DFT results

Formula  Space group  Theory  Lowest zone-center optical phonon frequency (MLIP, imaginary shown as negative) [1/cm]  ω_max(Γ) (MLIP, no LO-TO splitting) [1/cm]  Phonon ω_min over cell-doubling q (ML potential, < 0 if imaginary) [1/cm]  Largest imaginary phonon frequency from a machine-learning potential (given as negative, 0 if none) [1/cm]  Highest phonon wavenumber calculated with a machine-learning force field [1/cm]  Mean phonon frequency ⟨ω⟩ (MLIP) [1/cm]
BiGaO3  Pcca  a learned potential, harmonic, on a structure that the potential relaxed and DFT didn't  24  765  14  0  765  326